{"compound": "PdAuInGe", "space_group": "P3m1", "method": "PBEsol", "ρ_calc [g/cm3]": 10.64, "mean NN distance [Å]": 2.634, "unit cell dimension a [Å]": 3.884, "lattice constant c [Å]": 5.861, "average distance from the Ge site to its 6 nearest neighbors [Å]": 2.633}